Calculated properties

## reaction Ru(PhEt)(chd)* + O* → Ru(cyclo[CH2CHCHCHCHCH])(PhEt)* + OH* on Ru(10-15), PhEt: ethylbenzene, chd: 1,3-cyclohexadiene
optB88-vdW//rev-vdW-DF2 results
remark: the same calculation in rev-vdW-DF2 missed its lab check; a bond is so stretched that an adsorbate may be little more than its pieces; the barrier may be far too high, as the path may not begin at the reactant's lowest pose
activation barrier with respect to the separately adsorbed reactants: 1.62 eV

## elementary step CH₃NCHO* + O* → CH₃NCO* + OH* on Cu(111)
rev-vdW-DF2 results
remark: this method missed its lab check
activation barrier with respect to the separately adsorbed reactants: 1.57 eV

## reaction of adsorbed Al(CH₃)₃ with adsorbed RhCl(CO)₂ to form adsorbed Al(CH₃)₃Cl and Rh(CO)₂ on Rh(111)
optB88-vdW//rev-vdW-DF2 results
remark: the same calculation in rev-vdW-DF2 missed its lab check; only an estimate, as no saddle converged; the top lies below the separated reactants or products
activation barrier with respect to the separately adsorbed reactants: 0.90 eV

## elementary step CHCCHCHCCH* + O* → CHCCHCHCC* + OH* on Mo(111)
RPBE//rev-vdW-DF2 results
activation barrier with respect to the separately adsorbed reactants: 1.12 eV

## surface reaction SiH₄(ads) + Cl(ads) → SiH₃(ads) + HCl(ads) on Ni-terminated δ-Ni₂Si(100) in the b < a < c setting
optB88-vdW//rev-vdW-DF2 results
remark: the same calculation in rev-vdW-DF2 missed its lab check
activation barrier with respect to the separately adsorbed reactants: 1.04 eV

## the reaction TaI5* + SiI3* → TaI4* + SiI4* on Si-terminated TaSi2(10-12)
rev-vdW-DF2 results
remark: this method missed its lab check; close to its periodic image, so may depend on the cell's size; a lower path, on which other bonds change too, may exist; the barrier may be far too high, as the path may not begin at the reactant's lowest pose; further bonds break past the saddle
activation barrier with respect to the separately adsorbed reactants: 0.89 eV

## reaction of adsorbed NiCl with adsorbed H to give adsorbed Ni and adsorbed HCl on Al/Ni-terminated NiAl(110)
rev-vdW-DF2 results
remark: this method missed its lab check; only an estimate, as no saddle converged; the top lies below the separated reactants or products
activation barrier with respect to the separately adsorbed reactants: 1.48 eV

## reaction Sc(acac)2* + H* → Sc(acac)* + Hacac* on Sc/Si-terminated ScSi(010) (axes c < a < b), Hacac: acetylacetone (enol), acac: acetylacetonate
r2SCAN+rVV10//rev-vdW-DF2 results
remark: the same calculation in rev-vdW-DF2 missed its lab check; the program warned about an electronic state; the saddle is only one stage's, and another may be higher; DFT didn't follow the whole path
activation barrier with respect to the separately adsorbed reactants: 3.43 eV

## the reaction CH3CH2C(O)CHCHCHCH* + O* → CH3CH2C(O)CCHCHCH* + OH* on Co(0001)
optB88-vdW//rev-vdW-DF2 results
remark: the same calculation in rev-vdW-DF2 missed its lab check
activation barrier with respect to the separately adsorbed reactants: 1.48 eV

## the reaction HI* + O* → OH* + I* on Al-terminated Al3Ti(110)
RPBE//rev-vdW-DF2 results
activation barrier with respect to the separately adsorbed reactants: 0.02 eV

## reaction Co(Me-amd)2* + H* → Co(Me-amd)* + HMe-amd* on Co/Si-terminated CoSi(100), HMe-amd: N,N'-dimethylacetamidine, Me-amd: N,N'-dimethylacetamidinate
r2SCAN+rVV10//rev-vdW-DF2 results
remark: the same calculation in rev-vdW-DF2 missed its lab check; the energy of spin polarization is rev-vdW-DF2's; the barrier may be too low, as DFT didn't follow the whole path; the barrier may be far too high, as the path may not begin at the reactant's lowest pose; the slab's lower magnetic state isn't used
activation barrier with respect to the separately adsorbed reactants: 1.33 eV

## Ti(CH₃)Cl₃* + H* → TiCl₃* + CH₄* on TiN(100) (N/Ti termination)
RPBE//rev-vdW-DF2 results
activation barrier with respect to the separately adsorbed reactants: 0.34 eV